First-principles data

With r2SCAN+rVV10, we obtain for Na2InSn [Pmmm] a density of 4.58 g/cm3, an energy above the convex hull of competing phases of 77 meV atom⁻¹, a cohesive energy of 2.28 eV per atom and a N(E_F) of 0.38 per eV per atom.